Ti2Ru3Ga [P-3m1], (10-10) surface, 7.4 Å film | r2SCAN | mean nearest-neighbor separation 2.535 Å | film thickness (nucleus to nucleus) 6.090 Å | shortest interatomic distance 2.492 Å